{"formula": "MnCoTe", "sg": "F4̄3m", "case": "-1.5% [111] uniaxial strain", "xc": "PBEsol+DMFT", "largest long-lived d-shell local moment in the paramagnetic state [Bohr magnetons]": 3.688, "max. instantaneous d moment [Bohr magnetons]": 3.807}